| crystal | space group | system | method | remark | result |
|---|---|---|---|---|---|
| reaction H2* → 2 H* on Al/Rh-terminated RhAl(110) precovered with 15.8 Al per nm² | - | 1.01 nm² cell | harmonic transition-state theory on optB88-vdW//rev-vdW-DF2 | the same calculation in rev-vdW-DF2 missed its lab check on clean surfaces' barriers; the surface itself rearranges | log10 k_fwd (s⁻¹) at 200 °C 1.1; log10 k_fwd (s⁻¹) at 300 °C 2.6; log10 k_fwd (s⁻¹) at 400 °C 3.6; log10 of the reverse rate constant in s⁻¹ at 300 °C, per site at unit coverages 2.1; log₁₀ of the surface reaction probability per collision from the gas phase at 300 °C -8.7 |
| Co(CO)2(NO)* → Co(CO)(NO)* + CO* on Al/Co-terminated CoAl(110) | - | - | harmonic transition-state theory on r²SCAN+rVV10//rev-vdW-DF2 | the same calculation in rev-vdW-DF2 missed its lab check on barriers; a ligand is bound by another atom than usual; the energy of spin polarization is rev-vdW-DF2's; the slab's lower magnetic state isn't used | log10 of the reverse rate constant in s⁻¹ at 300 °C, per site at unit coverages 6.2 |
| amorphous oxide with a metal composition of In:Ga:Zn = 1:3:6 | - | Zn atom (bonded to 4 O; 3.51 Å from the defect) at an O vacancy with one H 2.3 Å away (charge -1; as H on metal; the missing O was bonded to 1 Ga and 3 Zn; the metals nearest to the vacant site are Ga at 1.5 Å, Zn at 1.7 Å, Zn at 1.7 Å, Zn at 2.6 Å and In at 3.4 Å) | LAK on r²SCAN geometries | such values missed their lab check; a learned potential made the glass; metals trap two of the electrons, and in HSE06 such forms are almost never as stable as charge +1 | ⁶⁷Zn NQCC (C_Q) 23.5 MHz |
| reaction Hf(NH2)CpCl2* → Hf(NH2)Cl2* + (Cp)* on Hf/N-terminated HfN(100) | - | - | optB88-vdW//rev-vdW-DF2 | this method puts whole depositions too far uphill | ΔE_rxn (species adsorbed separately) 0.51 eV |
| Si3H8* → SiH3SiH2SiH2* + H* on δ-Ni2Si(100) (b < a < c), Ni-terminated, 13.4 Si nm⁻² precoverage | - | 1.05 nm² cell | RPBE//rev-vdW-DF2 | the surface itself rearranges; it binds differently on the clean surface | difference in gas-referenced transition-state energy between the covered and clean surfaces (covered − clean) 3.17 eV |
| Si dangling bond (backed by three N) after Br addition, near the SiO2/Si3N4 interface | - | 6.8 Å into the amorphous Si3N4 from interface 1 | TASK | one site in one model; shallow levels aren't counted; a lower structure may be missing; the passivant doesn't stay bonded at the defect; the defect moves or rebonds away from this site; a nearby site is lower; a lower state of another sort isn't counted; its rebonding leaves an atom further out short of a bond | energetically favored charge state with the Fermi level at the top of the valence band of amorphous Si3N4 2 e; most stable charge state when EF lies at the CBM of a-Si3N4 0.00 e |
| a single Y adatom on Ru(0001), with a full layer of H in fcc hollows | - | - | rev-vdW-DF2 | the same calculation in r2SCAN+rVV10 missed its lab check on barriers; the adatom is metastable, as it's lower once it enters or rearranges the surface | activation energy for adatom hopping along the easiest direction 0.514 eV |
| 4H-SiC | - | O_i-C_i pair, net spin 0 μB at charge +2 and 1 μB at charge +1 | HSE06 + one-dimensional multiphonon theory | such values missed their lab check badly, and real capture can be far faster | hole capture cross-section σp at room temperature via direct multiphonon emission, defect charge q = +1 before capture 2.9e-20 cm²; hole capture cross-section σp at 150 K via direct multiphonon emission, defect charge q = +1 before capture 4.1e-21 cm²; hole capture cross-section σp at 450 K via direct multiphonon emission, defect charge q = +1 before capture 9.6e-20 cm²; Cp (300 K, direct multiphonon capture, defect charge q = +1 before capture) 2.7e-13 cm³/s; activation energy of the hole capture cross section near 300 K for charge state +1 0.07 eV |
| cluster of 4 Mg atoms on the bare GaAs(110) surface | - | unreacted with the surface | HSE06+D3(BJ)//r²SCAN+rVV10 | the same calculation in r2SCAN+rVV10 missed its lab check; a larger cell may hold a lower, longer shape; the heaped form may be barely stable, or a saddle; the flat form isn't level | ΔE(upright or heaped − flat-lying) 1.59 eV |
| quartz (SiO2) | P3_221 | Na_i-Ge_Si pair, charge 0, spin 1/2, about C1 symmetry, nucleus: Ge with 4 O at 1.82 to 1.91 Å, part of the defect and with the most spin | HSE06 | this charge is never the stable one; the isotropic part lacks core polarization | a_iso(⁷³Ge) -771 MHz; ⁷³Ge anisotropic hf coupling A_aniso (A∥ = A_iso + 2A_aniso) -14.2 MHz |
| RhH(PF3)4(ads) → Rh(PF3)4(ads) + H(ads) on Rh(111) at an O precoverage of 7.6 nm⁻² | - | 1.57 nm² cell | harmonic transition-state theory on RPBE//rev-vdW-DF2 | the layer has a lower arrangement that the search missed; the search may have missed a lower arrangement of the layer; may be too fast, as any rise to the separated fragments isn't counted | decadic logarithm of the reactive sticking coefficient at 300 °C in the absence of blocking by the layer -23.2 |
| C54 TiSi2(001)/bilayer-graphene coincidence interface with Ru at a substitutional Ti site | - | substituting on the most compressed Ti site, one solute atom per 0.59 nm², matched at 1:4 surface cells, rotated by 0.1°, graphene strained by -2.8% and -3.4%, with a the shortest axis and c the longest | r²SCAN+rVV10 | not checked against measurements; an idealized interface, with no sites tried inside the graphene | E_seg vs. substitutional solute in bulk TiSi2 (E_seg < 0: segregation favored) 0.18 eV |